{"formula": "clean wurtzite ZnO(10-10) surface", "case": "ligand transfer O* + GeF4 → O-GeF3* + F*, which hands F to a top Zn atom (originally bonded to 3 O), lateral cell area of 1.34 nm²", "xc": "transition-state theory on r²SCAN+rVV10", "remark": "not checked against measurements; a higher saddle may lie on the way; the saddle covers only a later part of the step", "log10 of the first-order rate constant in s⁻¹ for reaction of the adsorbed reactant at 150 °C": 3.2, "log10 of the first-order rate constant in s⁻¹ for reaction of the adsorbed reactant at 250 °C": 4.9, "log10 of the first-order rate constant in s⁻¹ for reaction of the adsorbed reactant at 350 °C": 6.0}
{"formula": "amorphous SiO2 with 4.1 OH per nm²", "case": "reaction O-H* + O-Pd(hfac)* → (O)2Pd* + Hhfac (later ligand exchange; following O-H* + Pd(hfac)2 → O-Pd(hfac)* + Hhfac; the grafted Pd is bonded to one O and one OH of the surface), 1.45 nm² cell", "xc": "transition-state theory on HSE06-D3(BJ)//r²SCAN+rVV10", "remark": "r2SCAN+rVV10 missed its lab check on barriers; may be largely strain; one patch of a glass that a learned potential made; the products lie above the transition state", "log10 of the rate constant of crossing the barrier in s⁻¹ from the start of the path at 100 °C": -5.8, "log10 of the rate constant of crossing the barrier in s⁻¹ from the start of the path at 200 °C": -1.9, "log10 of the rate constant of crossing the barrier in s⁻¹ from the start of the path at 300 °C": 0.7, "log10 of the rate constant of crossing the barrier in s⁻¹ from the start of the path at 400 °C": 2.5}
{"formula": "β-Si3N4(0001) terminated with 6.0 NH2 and 6.0 NH groups per nm²", "case": "reaction N-Ti(NH2)(NMe2)2* + NH3 → N-Ti(NH2)2(NMe2)* + HNMe2 (co-reactant's ligand exchange; following N-H* + Ti(NMe2)4 → N-Ti(NMe2)3* + HNMe2 and then N-Ti(NMe2)3* + NH3 → N-Ti(NH2)(NMe2)2* + HNMe2; the grafted Ti is bonded to one NH of the surface), periodic cell with a 1.50 nm² cross section", "xc": "transition-state theory on HSE06-D3(BJ)//r²SCAN+rVV10", "remark": "r2SCAN+rVV10 missed its lab check on barriers", "log10 of the first-order rate constant in s⁻¹ for barrier crossing from the adsorbed state at 300 °C": 4.1, "log10 of the first-order rate constant in s⁻¹ for barrier crossing from the adsorbed state at 400 °C": 5.4}
{"formula": "H/Ge(110) at a coverage of one H on every top-layer Ge atom", "case": "etch step (*Ge)(*GeH)Ge(OH)2 + H2O(g) + NH3(g) → (*Ge)Ge(OH)3 + *GeH2 + NH3(g) (H2O breaking the Ge-Ge chain bond, with NH3 as the proton's relay; once the site has reacted with 1 H2O), periodic slab with a lateral area of 1.36 nm²", "xc": "transition-state theory on HSE06-D3(BJ)//r²SCAN+rVV10", "remark": "r2SCAN+rVV10 missed its lab check on barriers", "base-10 logarithm of the first-order rate constant in s⁻¹ for reaction of the adsorbed reactant at 25 °C": -15.9, "base-10 logarithm of the first-order rate constant in s⁻¹ for reaction of the adsorbed reactant at 250 °C": -3.9, "base-10 logarithm of the first-order rate constant in s⁻¹ for reaction of the adsorbed reactant at 600 °C": 2.5}
{"formula": "(110) surface of GaP, otherwise clean", "case": "reaction H* + H* → H2(g) (recombinative desorption) at two bonded surface atoms (Ga-H and P-H), periodic cell with a 1.25 nm² cross section", "xc": "transition-state theory on r²SCAN+rVV10", "remark": "this method missed its lab check on barriers; a higher saddle may lie on the way", "log10 of the barrier-crossing rate constant (k in s⁻¹) at 400 °C": 1.1, "log10 of the barrier-crossing rate constant (k in s⁻¹) at 550 °C": 3.3, "log10 of the barrier-crossing rate constant (k in s⁻¹) at 700 °C": 4.9}
{"formula": "chlorinated m-HfO2(-111), terminal Cl 2.3 nm⁻², bridging Cl 6.9 nm⁻²", "case": "etch step *HfCl2 + *O + HF(g) + HF(g) → *HfCl2-F + *O-H + HF(g), where F is shared with Hf (HF splitting its H-F bond over HfCl2 and O, with a second HF as the proton's relay), at a site where one Hf atom starts bonded to O at 1.98, O at 2.03, O at 2.06, O at 2.17, O at 2.31, Cl at 2.42, Cl at 2.73 Å, 1.31 nm² cell", "xc": "transition-state theory on r²SCAN+rVV10", "remark": "not checked against measurements; a higher saddle may lie on the way; includes the strain of a crowded layer", "log10 of the first-order rate constant in s⁻¹ for reaction of the adsorbed reactant at 25 °C": -8.9, "log10 of the first-order rate constant in s⁻¹ for reaction of the adsorbed reactant at 250 °C": -0.7, "log10 of the first-order rate constant in s⁻¹ for reaction of the adsorbed reactant at 600 °C": 3.6}
{"formula": "anatase TiO2(001) ALD starting surface with 4.7 terminal hydroxyls (OH) per nm²", "case": "reaction O-H* + O-TiBr3* → (O)2TiBr2* + HBr (later ligand exchange; following O-H* + TiBr4 → O-TiBr3* + HBr; the grafted Ti is bonded to one O and one OH of the surface), 1.28 nm² slab cell", "xc": "transition-state theory on rev-vdW-DF2//r²SCAN+rVV10", "remark": "r2SCAN+rVV10 missed its lab check on barriers", "log10(k/s⁻¹) at 100 °C": 8.2, "log10(k/s⁻¹) at 200 °C": 9.1, "log10(k/s⁻¹) at 300 °C": 9.7, "log10(k/s⁻¹) at 400 °C": 10.1}
{"formula": "hydroxylated α-Al2O3 (0001) with a bridging OH density of 15.3 nm⁻²", "case": "reaction O-H* + BEt3 → O-BEt2* + C2H6 (first ligand exchange), periodic cell with a 1.37 nm² cross section", "xc": "transition-state theory on HSE06-D3(BJ)//r²SCAN+rVV10", "remark": "r2SCAN+rVV10 missed its lab check on barriers; a higher saddle may lie on the way; other bonds change too", "log10 of the first-order rate constant in s⁻¹ for barrier crossing from the adsorbed state at 100 °C": -7.7, "log10 of the first-order rate constant in s⁻¹ for barrier crossing from the adsorbed state at 200 °C": -3.4, "log10 of the first-order rate constant in s⁻¹ for barrier crossing from the adsorbed state at 300 °C": -0.6, "log10 of the first-order rate constant in s⁻¹ for barrier crossing from the adsorbed state at 400 °C": 1.3}
{"formula": "Pt(111) surface, no adsorbates or surface termination groups", "case": "reaction TiCl4 → TiCl3* + Cl* (dissociative adsorption), 1.07 nm² slab cell", "xc": "transition-state theory on r²SCAN+rVV10", "remark": "this method missed its lab check on barriers; its electronic state is in doubt", "log₁₀ of the first-order rate constant for reaction from the adsorbed state, in s⁻¹, at 100 °C": 8.8, "log₁₀ of the first-order rate constant for reaction from the adsorbed state, in s⁻¹, at 200 °C": 9.7, "log₁₀ of the first-order rate constant for reaction from the adsorbed state, in s⁻¹, at 300 °C": 10.3, "log₁₀ of the first-order rate constant for reaction from the adsorbed state, in s⁻¹, at 400 °C": 10.8}
{"formula": "Si(100)-(2×1), with one H on each dimer atom", "case": "reaction Si-H* + SiH2Me2 → Si-SiHMe2* + H2 (ligand exchange on a hydrogen-ended surface), 1.18 nm² cell", "xc": "transition-state theory on HSE06-D3(BJ)//r²SCAN+rVV10", "remark": "not checked against measurements", "log10 of the first-order rate constant in s⁻¹ for barrier crossing from the adsorbed state at 300 °C": -6.3, "log10 of the first-order rate constant in s⁻¹ for barrier crossing from the adsorbed state at 400 °C": -3.4}
{"formula": "ZnF2(110) + 1 ZnF2 unit", "case": "ligand transfer F* + SiCl4 → Cl* + SiFCl3, which hands Cl to the added Zn atom (originally bonded to 5 F), lateral cell area of 1.65 nm²", "xc": "transition-state theory on HSE06-D3(BJ)//r²SCAN+rVV10", "remark": "r2SCAN+rVV10 missed its lab check on barriers; a barrierless path may exist", "log10 of the first-order rate constant in s⁻¹ for reaction of the adsorbed reactant at 150 °C": 10.4, "log10 of the first-order rate constant in s⁻¹ for reaction of the adsorbed reactant at 250 °C": 10.7, "log10 of the first-order rate constant in s⁻¹ for reaction of the adsorbed reactant at 350 °C": 10.9}
{"formula": "Cu(110) surface, no adsorbates or surface termination groups", "case": "reaction AlMe3 → AlMe2* + Me* (dissociative adsorption), 1.08 nm² slab cell", "xc": "transition-state theory on r²SCAN+rVV10", "remark": "this method missed its lab check on barriers", "log₁₀ of the first-order rate constant for reaction from the adsorbed state, in s⁻¹, at 100 °C": 11.2, "log₁₀ of the first-order rate constant for reaction from the adsorbed state, in s⁻¹, at 200 °C": 11.6, "log₁₀ of the first-order rate constant for reaction from the adsorbed state, in s⁻¹, at 300 °C": 11.8, "log₁₀ of the first-order rate constant for reaction from the adsorbed state, in s⁻¹, at 400 °C": 11.9}
{"formula": "Ta(110) with its terrace covered by 4.9 Cl per nm²", "case": "etch step *TaCl2 + *Cl → TaCl3(g) (the Ta is an adatom, and takes Cl from the terrace), lateral cell area of 1.23 nm²", "xc": "transition-state theory on RPBE//r²SCAN+rVV10", "remark": "not checked against measurements; a higher saddle may lie on the way; the products lie above the transition state", "log10(k/s⁻¹) for barrier crossing at 25 °C": 1.1, "log10(k/s⁻¹) for barrier crossing at 250 °C": 6.0, "log10(k/s⁻¹) for barrier crossing at 600 °C": 8.6}
{"formula": "H-passivated InN(000-1)", "case": "reaction Ga(C2H5)3(g) + H* → Ga(C2H5)2* + C2H6(g) (exchange with a surface group; the molecule's C atom bonds to the surface group's H atom, and the rest of the molecule stays on the surface) at a surface N atom, 0.75 ML H coverage, 1.30 nm² surface cell", "xc": "transition-state theory on RPBE//r²SCAN+rVV10", "remark": "not checked against measurements", "log₁₀ of the first-order rate constant for reaction from the adsorbed state, in s⁻¹, at 400 °C": 4.4, "log₁₀ of the first-order rate constant for reaction from the adsorbed state, in s⁻¹, at 550 °C": 6.0}
{"formula": "zinc-blende ZnS(110), with one H2S for each top Zn, a third of them split into SH and H", "case": "reaction S-H* + Si2Cl6 → S-Si(SiCl3)Cl2* + HCl (first ligand exchange; SiCl3 = trichlorosilyl), 1.22 nm² cell", "xc": "transition-state theory on HSE06-D3(BJ)//r²SCAN+rVV10", "remark": "r2SCAN+rVV10 missed its lab check on barriers; the reference surface relaxed to a lower form", "log₁₀ of the first-order rate constant for reaction from the adsorbed state, in s⁻¹, at 300 °C": 6.3, "log₁₀ of the first-order rate constant for reaction from the adsorbed state, in s⁻¹, at 400 °C": 7.1}
{"formula": "otherwise unpassivated Si(001)-(2×1) with Ge in the topmost layer", "case": "reaction SiH2Cl* → SiH2* + Cl* (decomposition of an adsorbed fragment; the group's Cl moves to a surface Ge atom that is three or more bonds from its site, and its Si atom bonds to a surface Ge atom that is two bonds from its site) at the two atoms of one dimer (Ge-SiH2Cl and Ge-Cl), 2.36 nm² slab cell", "xc": "transition-state theory on RPBE//r²SCAN+rVV10", "remark": "r2SCAN+rVV10 missed its lab check on barriers; the reference surface relaxed to a lower form", "log10(k/s⁻¹) at 400 °C": 4.8, "log10(k/s⁻¹) at 600 °C": 6.4, "log10(k/s⁻¹) at 800 °C": 7.4, "log10(k/s⁻¹) at 1000 °C": 8.1}
{"formula": "hydroxylated rutile SnO2(110) with 4.7 on-top OH and 4.7 bridging OH per square nanometre", "case": "reaction O-H* + O-SnMe3* → (O)2SnMe2* + CH4 (later ligand exchange; following O-H* + SnMe4 → O-SnMe3* + CH4; the grafted Sn is bonded to one O of the surface), 1.29 nm² slab cell", "xc": "transition-state theory on r²SCAN+rVV10", "remark": "this method missed its lab check on barriers; sensitive to the slab's thickness", "log10(k/s⁻¹) at 100 °C": -1.3, "log10(k/s⁻¹) at 200 °C": 1.5, "log10(k/s⁻¹) at 300 °C": 3.4, "log10(k/s⁻¹) at 400 °C": 4.8}
{"formula": "Co(0001) surface, no adsorbates or surface termination groups", "case": "reaction F* + SiMe3* → SiMe3F (ligand's removal by a reducing agent's fragment; following SiMe3F → SiMe3* + F*; the grafted Si is bonded to three Co of the surface), 0.84 nm² slab cell", "xc": "transition-state theory on RPBE//r²SCAN+rVV10", "remark": "not checked against measurements; a lower path may exist", "log10(k/s⁻¹) at 100 °C": 1.6, "log10(k/s⁻¹) at 200 °C": 4.0, "log10(k/s⁻¹) at 300 °C": 5.5, "log10(k/s⁻¹) at 400 °C": 6.6}
{"formula": "AlN(10-10) surface without adsorbates", "case": "reaction SiH3(NiPr2) → SiH3* + NiPr2* (dissociative adsorption), 0.93 nm² slab cell", "xc": "transition-state theory on rev-vdW-DF2//r²SCAN+rVV10", "remark": "r2SCAN+rVV10 missed its lab check on barriers; a barrierless path may exist; a lower path may exist", "log₁₀ of the first-order rate constant for reaction from the adsorbed state, in s⁻¹, at 100 °C": 6.0, "log₁₀ of the first-order rate constant for reaction from the adsorbed state, in s⁻¹, at 200 °C": 7.3, "log₁₀ of the first-order rate constant for reaction from the adsorbed state, in s⁻¹, at 300 °C": 8.2, "log₁₀ of the first-order rate constant for reaction from the adsorbed state, in s⁻¹, at 400 °C": 8.8}
{"formula": "InAs (110) surface, otherwise clean", "case": "reaction H* + H* → H2(g) (recombinative desorption) at two bonded surface atoms (In-H and As-H), 1.57 nm² slab cell", "xc": "transition-state theory on HSE06-D3(BJ)//r²SCAN+rVV10", "remark": "r2SCAN+rVV10 missed its lab check on barriers", "log10(k/s⁻¹) at 400 °C": 2.8, "log10(k/s⁻¹) at 550 °C": 4.7, "log10(k/s⁻¹) at 700 °C": 6.0}